Computed values

Formula, Symmetry, Method, Direct optical absorption onset E_onset at 1 μm⁻¹ [eV], Calculated energy difference ΔE (absorption onset minus band gap) [eV], Direct optical absorption onset E_onset at 10 μm⁻¹ [eV], Direct absorption coefficient at 589 nm [per μm], η_max of an ideal 0.5 μm thick solar cell (direct transitions only) [%]
CaTiO3, R-3, r2SCAN shifted to the HSE06 gap, 5.46, 0.03, 5.61, 0.00, 0.0